Computed values

crystal	symmetry	case	method	density of states within about 0.2 eV of the Fermi level [states/eV per atom]
Cu1 Pt3 Se4	-	2D form	GFN1-xTB (tight binding)	0.337
hexagonal As2 Cu4 Hf3	P-62m, no. 189	-	WC	0.378